GeSb2Se4, neutral Se vacancy (site 2 of 4) in a sheet, 28-atom simulation cell
functional: r²SCAN
calculated maximum gap around the Fermi energy: 0.370 eV
calculated gap between the highest occupied and lowest unoccupied levels: 0.370 eV

Ge3Si3C2 (P3m1), (11-20) face, slab thickness = 5.0 Å
functional: PBEsol
density of states within about 0.2 eV of the Fermi energy: 0.414 states/eV per atom

InGaNAs (P3m1)
functional: SevenNet-0 (machine-learned potential)
lowest zone-centre optic mode frequency (negative when imaginary): 37.52 cm^-1

Ge3Si3N8 (R3), O-for-N substitution (next to 3 Ge), 1 of 16 replaced
functional: PBE
remark: doubtful: it includes the strain energy of another functional's geometry
substitutional energy: -0.14 eV

indium aluminum nitride (In2AlN3) (P3m1)
functional: PBE
a-axis lattice constant: 3.411 Å
length of lattice vector c: 16.90 Å

ilmenite-type CdGeO3
functional: LDA
calculated maximum gap around the Fermi energy: 1.522 eV
calculated gap between the highest occupied and lowest unoccupied levels: 1.522 eV

ilmenite-type LiTaO3, (0001) face, slab thickness = 19.3 Å
functional: PBE
calculated smallest valence-to-conduction band gap at the same k-point: 4.546 eV
experimental value: bulk LiTaO3 (R3c): smallest direct gap = 4.9 eV (298 K)

gallium aluminum nitride (Ga3AlN4) (P3m1), As-for-N substitution (site 3 of 4), 1 of 16 replaced
functional: HSE06@PBE
calculated maximum gap around the Fermi energy: 1.677 eV
calculated gap between the highest occupied and lowest unoccupied levels: 1.677 eV
experimental value: Al0.25Ga0.75N (alloy, amorphous): optical gap = 4.1 eV (film, from transmission cutoff near 300 nm, UV-visible transmission)

Fe-Co compound Fe7Co (Im-3m), Zn-for-Fe substitution (next to 8 Fe), 14.3% Zn doping
functional: PBEsol
remark: doubtful
density of states within about 0.4 eV of the Fermi energy: 0.662 states/eV per atom
net spin magnetisation per cell: 16.48 Bohr magnetons

TiSiO4 (C2)
functional: PBE0
calculated bandgap energy: 5.99 eV

B1 RbF
functional: SevenNet-l3i5 (machine-learned potential)
enthalpy of formation: -2.71 eV/atom
experimental value: formation enthalpy = -133.1 kcal/mol (single crystal, 298 K)

B2NAs (C2/m), (010) face, slab thickness = 6.6 Å
functional: LDA
ionisation energy: 5.17 eV

scandium hafnium nitride (ScHf4N5) (I4/m)
functional: MACE-MPA-0 (machine-learned potential)
remark: without LO-TO splitting
highest-frequency Γ mode without LO–TO splitting: 485 cm^-1

6H-ZnS, (10-10) face, slab thickness = 4.3 Å
functional: LDA
surface energy: 1.02 J m-2

La2BiO2 (I4/mmm), neutral Bi vacancy, 25-atom cell, from the pure elements
functional: PBE
formation enthalpy: 1.26 eV

alpha-quartz SiO2, (0001) face, slab thickness = 10.9 Å
functional: HSE06@PBE
CBM depth below vacuum: 4.06 eV
experimental value: SiO2 (phase not stated): electron affinity = 0.9 eV

zinc chloride (ZnCl2) (R-3m), sheet, 2-layer stack
functional: HSE06@PBE
calculated smallest valence-to-conduction band gap at the same k-point: 5.870 eV

Ti2Nb2C3N (I4/mmm)
functional: PBE
density of states within about 0.4 eV of the Fermi energy: 0.324 states/eV per atom

Si3CGe2 (P3m1), neutral Si vacancy (next to 1 C), 24-atom cell
functional: PBEsol
largest atomic shift in the host crystal: 0.376 Å

rutile-type VF2
functional: PBE+U
largest atomic spin magnetic moment: 2.667 Bohr magnetons

barium strontium hafnium oxide (BaSrHf2O6) (I-42m), (100) face, slab thickness = 8.7 Å
functional: PBEsol
nearest-neighbor distance averaged over all atoms: 2.122 Å
film thickness (nucleus to nucleus): 7.772 Å
minimum atomic pair distance r_min: 1.926 Å

SnPtS4 (P-3m1), I substituting for S (next to 3 Pt), 1 in 16
functional: PBE+D3(BJ)
remark: doubtful: the moment doesn't fit the electron count, so bands are partly filled on this k-mesh
net spin magnetisation per cell: 0.629 Bohr magnetons
largest atomic spin magnetic moment: 0.080 Bohr magnetons

Ir-Co compound IrCo (C2/m), (001) face, slab thickness = 17.3 Å
functional: PBEsol
remark: doubtful
magnetization M: 0.64 Bohr magnetons per atom

Y2C2IBr (Cm)
functional: LDA
remark: doubtful: it includes the strain energy of another functional's geometry
enthalpy of formation: -1.19 eV/atom